formula & space group & system & method & remark & maximum zone-center phonon frequency (no LO-TO splitting) [1/cm] \\
\hline
W3Fe5 & P4/mmm, tetragonal & - & MACE-MPA-0 (machine-learned potential) & without LO-TO splitting & 205 \\
TiAg & Pmma & +1.2% biaxial strain in the (010) plane & PET-OMat-S (machine-learned potential) & without LO-TO splitting & 192 \\
LiMgLaPd2 & I-4m2 & +1.6% uniaxial strain along [100], other dimensions held & r²SCAN & without LO-TO splitting & 371 \\
Ag2SnSeTe2 & Cmc21, orthorhombic & - & PBEsol & without LO-TO splitting & 193 \\
HfTi2GeO8 & Cmm2, orthorhombic & - & PBEsol & without LO-TO splitting & 796 \\
HfTi2VN4 & P3m1, trigonal & - & PBEsol & without LO-TO splitting & 695 \\
TaTiMoRh & P4mm, tetragonal & - & HSE06 & without LO-TO splitting & 304 \\
Ag3SO4F & P-43m, cubic & [110] axis strained uniaxially by -1% & HSE06 & without LO-TO splitting & 1087 \\
TiMnTe4 & P-3m1, trigonal & P = 1 GPa & r2SCAN+rVV10 & without LO-TO splitting & 278 \\
Sr3S2Se & P-3m1, trigonal & - & PBEsol & without LO-TO splitting & 254 \\
ScAuZnAl & F-43m, cubic & - & PET-OMAD-S (machine-learned potential) & without LO-TO splitting & 241 \\
Cd3Se2Te & Imm2 & - & PBEsol & without LO-TO splitting & 186 \\
W2Mo4RuRh & Pmmm, orthorhombic & - & PBEsol & without LO-TO splitting & 275 \\
MnCo2Sn3 & Cmmm, orthorhombic & - & r²SCAN & without LO-TO splitting & 253 \\
TaMo3CN & Cm & - & PET-OMat-S (machine-learned potential) & without LO-TO splitting & 643 \\
ordered Rb0.5Na0.5BeP & P4mm, tetragonal & - & PBEsol & without LO-TO splitting & 577 \\
TiCoAl2 & P4/mmm & - & PET-OMat-S (machine-learned potential) & without LO-TO splitting & 339 \\
NaSbS2 & C2/c, monoclinic & - & PBEsol & without LO-TO splitting & 273 \\
BiAsO4 & Pbcn, orthorhombic & - & PBEsol & without LO-TO splitting & 786 \\
La2YFe3Si6 & C2/m, monoclinic & - & HSE06 & without LO-TO splitting & 400 \\
ordered In0.8Al0.2Sb & I-4m2, tetragonal & - & vdW-DF2 & without LO-TO splitting & 268 \\
WC-type NbN & P-6m2, hexagonal & under +2.4% shear between [11-20] and [0001] & PBEsol & without LO-TO splitting & 566 \\
ordered CoPSe0.25S0.75 & R3, rhombohedral & biaxial ε∥ = +2.4%, (10-10) plane & r²SCAN & without LO-TO splitting & 468 \\
Sn4Te5 & I4/m, tetragonal & - & MACE-MPA-0 (machine-learned potential) & without LO-TO splitting & 108 \\
antiperovskite Mn3AgN & Pm-3m & - & r²SCAN & not the ground state; without LO-TO splitting & 588 \\
TaNbMoP3 & Cm, monoclinic & - & PET-MAD-S 1.6 (machine-learned potential) & without LO-TO splitting & 382 \\
WMoNiAl & F-43m, cubic & - & PET-OMat-S (machine-learned potential) & without LO-TO splitting & 301 \\
CaY3Pt4Zn2 & C2, monoclinic & lattice fixed to that of CaY3Pt4Cd2 & r²SCAN & without LO-TO splitting & 221 \\
CrRh4 & I4/mmm, tetragonal & - & r²SCAN & without LO-TO splitting & 275 \\
LaPdGaAl2 & Imm2, orthorhombic & - & MACE-MPA-0 (machine-learned potential) & without LO-TO splitting & 300 \\
Rb2HfCl2I4 & C2/m, monoclinic & [100] axis strained uniaxially by -0.5% & r²SCAN & without LO-TO splitting & 292 \\
Hg3CdSeTe3 & Pmm2 & on the lattice of Hg3ZnSeTe3 & r²SCAN & without LO-TO splitting & 171 \\